Crystal & Case & Method & Remark & Lower bound on log10 of the ratio of uptake rates, Cu(111) to SiOCH, at 250 °C & Upper limit of the log10 uptake-rate ratio Cu(111)/SiOCH at 250 °C \\
\hline
bare Cu(111) vs. methylated a-SiO2 as a SiOCH model (2.8 nm⁻² Si-CH3, 1.4 nm⁻² OH) & initial uptake of tricarbonyl(2,3-dimethylbutadiene)ruthenium after the inhibitor acetic acid (100 Pa; a layer with a one-molecule gap in each cell wherever it stays, which leaves SiOCH with none), precursor partial pressure 10 Pa & transition-state theory on rev-vdW-DF2//r2SCAN+rVV10 (no better than guessing on published processes) & this method missed its lab check on sticking probabilities; first steps on ideal surfaces, not a film's selectivity; one patch of a glass that a learned potential made; the limits are for a further step that takes 1 s or no time; the slab may have a lower form; this approach missed its lab check on selectivity; uptake on Cu(111) is rough; uptake on SiOCH may be too low & -10.8 & -8.3 \\